Simulation summary

Task: estimate the SevenNet-l3i5 (machine-learned potential) result for TiVTaC3 (space group Imm2, no. 44).
Answer: Hill-averaged shear modulus GH 169.8 GPa, E_VRH 428.2 GPa, VRH Poisson's ratio 0.261, longitudinal acoustic velocity (polycrystalline average) 7.839 km/s, transverse sound velocity vt of the polycrystalline aggregate 4.456 km/s and θD^el 679.5 K